compound, symmetry, method, remark, transverse speed of sound in a polycrystal [km/s], elastic Debye temperature [K]
Cd4Zn2Se3STe2, C2, PET-OMAD-S+D3(BJ) (machine-learned potential), -, 1.522, 172.0
IrBiS, Pca21, PBEsol, -, 2.541, 313.6
calcium magnesium tin oxide (CaMgSn2O6), R3, MACE-MPA-0 (machine-learned potential), -, 3.477, 495.3
Ga2BP3, P3m1, PBEsol, -, 4.087, 522.7
Zn2SnSiSb3P, P1, PET-MAD-S 1.6 (machine-learned potential), -, 2.439, 269.1
lanthanum lutetium bismuth oxide (LaLu5Bi2O6), Cm, MACE-MPA-0 (machine-learned potential), doubtful: it relaxed to a cell whose proportions differ from the given one's by over 8%, 1.788, 225.3
mercury zinc cadmium selenide (Hg2ZnCd3Se6), P1, PBEsol, -, 1.589, 176.9
molybdenum tungsten oxide (Mo3WO6), R3, PBEsol, -, 4.376, 664.3
CoNi5 intermetallic, P-62m, r2SCAN, -, 3.126, 475.6
Y2Se2Te, Immm, LDA, -, 2.158, 230.7
Pb4Cd2Se3Te3, Cm, PBEsol, -, 1.605, 174.9
Hg3Ag, Cmmm, PBEsol, -, 0.774, 95.08
GaAl3P3Sb, P3m1, HSE06, -, 3.642, 426.9
Mn7Al2 intermetallic, P-3m1, PBEsol, doubtful, 3.856, 570.9
WMoIrCo intermetallic, Pmmm, PBEsol, -, 3.219, 446.4
Ag2HgSiS3Se, Cm, PBEsol, -, 1.713, 203.9
LaGaSe2, P21/m, PBEsol, -, 2.452, 281.0
Fe3RuGa12 intermetallic, Amm2, PET-OMat-S+D3(BJ) (machine-learned potential), -, 3.054, 400.2
hafnium vanadium carbide (Hf3VC4), Pm-3m, LDA, -, 4.069, 598.8
YTlTeS, C2/m, PBEsol, -, 1.927, 208.7
Mg5SSe4, Immm, PBEsol, -, 3.405, 415.7
Mo3Si4Ge2, C2, MACE-MPA-0 (machine-learned potential), -, 4.409, 602.9
LiCdGaTe3, Cm, r2SCAN, -, 1.663, 175.0
Ti4ZrV3Ge4, I-42m, PBEsol, -, 2.682, 360.8
ScY2AlO6, C2/m, PBEsol, -, 3.865, 576.1
Ag2GaBTeSe3, P1, PET-OMAD-S+D3(BJ) (machine-learned potential), -, 1.817, 218.5
InAl3P3Sb, P3m1, rev-vdW-DF2, -, 3.195, 365.4
yttrium gallium nitride (Y2Ga3N5), Imm2, r2SCAN, -, 3.596, 509.8
tantalum niobium carbide (TaNb2C3), P-62c, PBEsol, -, 3.073, 450.5
Ag4Zn2SnGeS8, P1, PET-OMat-S (machine-learned potential), -, 2.009, 236.8
GePtO4, P2/m, PBEsol, -, 3.530, 541.8
Ca3SnTe4, Pm-3m, LDA, -, 2.247, 238.1